First-principles data

We ran HSE06-D3(BJ)//r2SCAN+rVV10 on the reaction O-H* + HfCp(NMe2)3 → O-Hf(C5H5)(NMe2)2* + HNMe2 (HfCp(NMe2)3 = (cyclopentadienyl)tris(dimethylamido)hafnium) at a full inhibitor layer of 1,2,4-triazole (bound by triazole + OH* → C2H2N3* + H2O; 3.4 per nm²), less one molecule per cell, on amorphous SiO<sub>2</sub> surface with an OH density of 4.1 nm⁻² (surface cell area 1.45 nm²) (remark: not checked against measurements; from a constrained structure, not a true saddle; one patch of a glass that a learned potential made; the slab has a lower form) and found that its transition-state energy (relative to the separated reactants) is -0.47 eV, its activation barrier (from the adsorbed state) is 0.51 eV and its shift of the transition-state energy by the inhibitor (inhibited less uninhibited surface, each at its best site) is 1.20 eV.